Calculated properties

trigonal Ga2AlP2As (space group #156) / PBE / electron effective mass: 0.14 electron masses
monoclinic ordered Sn1.5Si1.5N4 (space group #5) / r2SCAN / electron effective mass: 0.27 electron masses
YGa2AlN4 (space group P3m1) / r2SCAN / electron effective mass: 0.24 electron masses
monoclinic sodium plumbite (space group #15) / SCAN / electron effective mass: 0.68 electron masses
orthorhombic Sr3ZrSn2O9 (space group #65), +2% biaxial strain parallel to (010) / PBEsol / electron effective mass: 0.30 electron masses
tetragonal TlLi3H8N4 (space group #82) / PBEsol / electron effective mass: 1.29 electron masses
tetragonal Ba2ScTaO6 (space group #123) / r2SCAN (remark: doubtful) / electron effective mass: 0.46 electron masses
trigonal Ba2SrZr3O9 (space group #164) / PBE / electron effective mass: 0.50 electron masses
Ti2N2O (space group I4/mmm) / PBE (remark: doubtful) / electron effective mass: 0.27 electron masses
monoclinic Hf3Zr3N4O6 (space group #8), +3% uniaxial deformation along [010], cell otherwise fixed / PBE (remark: doubtful) / electron effective mass: 1.02 electron masses
CuP2SbSe6 (space group C2) / r²SCAN+D3(BJ) / electron effective mass: 0.62 electron masses
monoclinic Ti2SiO6 (space group #5), under uniaxial strain of -3% in the [001] direction / PBEsol (remark: doubtful) / electron effective mass: 1.81 electron masses
hexagonal carborundum (space group #187) / r²SCAN+rVV10 / electron effective mass: 0.42 electron masses; vs measured: SiC (phase not stated): electron mass 0.6 m_e
trigonal HfSnS4 (space group #156) / r²SCAN+D3(BJ) / electron effective mass: 0.57 electron masses
trigonal ordered SnS1.75Se0.25 (space group #156), +4.5% uniaxial deformation along [0001], cell otherwise fixed / PBEsol+D3(BJ) / electron effective mass: 0.38 electron masses
Al6P5As (space group Cm), on the lattice of Ga6P5As / optB88-vdW (remark: doubtful) / electron effective mass: 0.34 electron masses
tetragonal Zn4GeSiO8 (space group #82), under uniaxial strain of -1% in the [110] direction / PBE / electron effective mass: 0.29 electron masses
CdZnIn4O8 (space group F-43m) / PBE / electron effective mass: 0.18 electron masses
trigonal GaB2PAs2 (space group #156) / PBEsol / electron effective mass: 0.32 electron masses
LaYAl2O6 (space group P4/mmm) / r2SCAN / electron effective mass: 0.51 electron masses
defect chalcopyrite HgGa2Se4 (space group I-4), -0.75% uniaxial strain along [001] / PBE / electron effective mass: 0.11 electron masses
GaAlP2 (space group Cm) / r²SCAN+D3(BJ) (remark: doubtful) / electron effective mass: 0.33 electron masses
trigonal AgCuCl2 (space group #156), +1.2% biaxial strain parallel to (0001) / r2SCAN / electron effective mass: 0.27 electron masses
trigonal InAl5Sb6 (space group #157), -1.2% biaxial strain parallel to (10-10) / PBE / electron effective mass: 0.15 electron masses